Computed values

[r²SCAN+rVV10] MgS (No. 194): formation energy = -1.68 eV per atom [measured: MgS (Fm-3m): formation enthalpy -79.4 kcal/mol (298 K)]
[r2SCAN] V₄InB₄ (No. 59): formation energy = -0.72 eV per atom
[HSE06] Ge₁₁Si₆ (No. 166): formation energy = 0.05 eV per atom
[r2SCAN] FeNi2B (Pnma): formation energy = -0.20 eV per atom
[r2SCAN] V4Mn5Co (C2/m): formation energy = -0.22 eV per atom
[r2SCAN] Sr₃CrN₃ (No. 176): formation energy = -0.98 eV per atom
[r2SCAN] Co4GeP3 (P21/m): formation energy = -0.43 eV per atom
[PBEsol] Li₃Ni₂ (No. 166): formation energy = 0.06 eV per atom
[r2SCAN] LuScO₂ (No. 166): formation energy = -3.14 eV per atom
[HSE06] LiCuBeSnS₄ (No. 7): formation energy = -0.84 eV per atom
[r2SCAN] Sr₆GeSiN₆ (No. 148), NM calculation: formation energy = -0.92 eV per atom
[r²SCAN+U+rVV10] CoCrCl₆ (No. 146): formation energy = -1.06 eV per atom
[r2SCAN] Sr4Ti3GeO12 (Im-3m): formation energy = -3.21 eV per atom
[HSE06] Y20Hf9N32 (R32): formation energy = -1.75 eV per atom
[r2SCAN] PrCo₂Al (No. 51): formation energy = -0.21 eV per atom
[HSEsol] GdHf6TaO16 (P1): formation energy = -3.63 eV per atom
[r2SCAN] ScTaGe (No. 62): formation energy = -0.57 eV per atom
[r2SCAN] Hf5MnSb3 (P63/mcm): formation energy = -0.42 eV per atom
[r2SCAN] Y₇CmB₁₆ (No. 191): formation energy = -0.60 eV per atom
[r²SCAN+rVV10] Mn₃Re₂O₁₀ (No. 166): formation energy = -1.78 eV per atom
[r2SCAN] LaMnTi₂O₆ (No. 26): formation energy = -3.15 eV per atom
[r²SCAN+rVV10] RaNiC₂ (No. 91): formation energy = 0.01 eV per atom
[r2SCAN] Ba₂ZnAuScO₃ (No. 129): formation energy = -2.46 eV per atom
[r²SCAN+U] W₂O₃(PO₄)₂ (No. 14): formation energy = -2.27 eV per atom